Calculated properties

Hf4SiN3 (P63/mmc), neutral He interstitial, 64-atom cell, from the pure elements by hybrid DFT (HSE06) (remark: doubtful: it includes the strain energy of another functional's geometry) -> energy of formation 3.1 eV
CaCu4In (F-43m), Ti substituting for Ca, 1 in 4 by SevenNet-l3i5 (machine-learned potential) -> substitution energy E_sub 0.4 eV